Computed values

1. Pt19Sr5 (R-3m): DFT (r2SCAN) resistivity times mean free path along worst axis 30.6 ×10⁻¹⁶ Ω m²
2. Co5Fe (Cmmm): DFT (r2SCAN) resistivity times mean free path along worst axis 9.27 ×10⁻¹⁶ Ω m², spin polarisation of current 53 %